DFT results

compound; symmetry; case; functional; remark; maximum zone-center phonon frequency (no LO-TO splitting) [cm-1]
BaRhAsO6; P312; -; r2SCAN; without LO-TO splitting; 699
RbCl2; C2/m; -; HSE06; without LO-TO splitting; 447
Sc2TiGaO; P4/mmm; -; PBEsol; without LO-TO splitting; 604
barium aluminum tantalate (Ba2AlTaO6); Fm-3m; -; SevenNet-0 (machine-learned potential); without LO-TO splitting; 739
Cd4PbTe5; R3m; -; HSE06; without LO-TO splitting; 153
L12 Pt3Pb; Pm-3m; -; WC; without LO-TO splitting; 155
NbCuZn; Cmcm; -; MACE-MPA-0 (machine-learned potential); without LO-TO splitting; 241
InGa3AsBi3; Amm2; +1% biaxial strain in (001), no Poisson relaxation; PBEsol; without LO-TO splitting; 206
MnNi2; Fd-3m; -; PET-OMat-S (machine-learned potential); "not the ground state; without LO-TO splitting"; 408
TaAu; P4/mmm; -; HSE06; without LO-TO splitting; 146
Nb4Co; I4/m; -; HSE06; without LO-TO splitting; 261
CaCrMnP2; I-4m2; biaxially strained by +3% in the (100) plane; PBEsol; without LO-TO splitting; 411
Hf2ScN; P63/mmc; -; PBEsol; without LO-TO splitting; 496
Cu3TaS2Te2; Cmm2; +3% uniaxial strain along [010], other dimensions held; r2SCAN; without LO-TO splitting; 409
LaHBrI; P63mc; -; HSE06+D3; without LO-TO splitting; 953
Ba2MnTeO6; Fm-3m; biaxially strained by +1.5% in the (001) plane; PBEsol; "not the ground state; without LO-TO splitting"; 550
Ti3O; R-3c; -; r2SCAN; without LO-TO splitting; 538
TiAu5; Cmmm; -; HSE06; without LO-TO splitting; 205
Ca2LaLu; P4mm; -; PET-OMat-S (machine-learned potential); without LO-TO splitting; 150
ordered Mg0.25Zn0.75Se; P-4m2; -; PBEsol; without LO-TO splitting; 328
BaCaIr2N2; P-4m2; -; PET-MAD-S 1.6 (machine-learned potential); without LO-TO splitting; 800
ZnCd4SSe4; Imm2; [100], [010] shear strain component = +1.5%; r2SCAN; without LO-TO splitting; 270
Hg3SeTe2; P63mc; -; r2SCAN; without LO-TO splitting; 161
CaZnPtGe2; I-4m2; -; PBEsol; without LO-TO splitting; 252
Pd2Ni; I4/mmm; uniaxial ε_[001] = +3%, ε_⊥ = 0; EAM (force field); without LO-TO splitting; 211
YMg2SbO6; R3; -; PBEsol; without LO-TO splitting; 676
VRuIrPt; Pmmm; on the lattice of VFeIrPt; PBEsol; without LO-TO splitting; 260
MoSi2-type Au2Al; -; biaxially strained by +1% in the (001) plane; PBEsol+SOC; without LO-TO splitting; 196
Ti3Co2Cu; P4/mmm; +1.5% biaxial strain in the (001) plane; PET-OMat-S (machine-learned potential); without LO-TO splitting; 273
ordered Sn0.2Si0.4Ge0.4; Cm; 0.5 GPa; HSE06; without LO-TO splitting; 412
PbB2Se4; I422; -; PBEsol; without LO-TO splitting; 697
4H-silver; -; +2% biaxial strain in (0001), no Poisson relaxation; GFN1-xTB (tight binding); without LO-TO splitting; 152